Simulation summary

PBEsol gives ordered Hf₀.₅Zr₀.₅TiFeRu (P4̄m2) an atomic volume of 14.7 Å³/atom.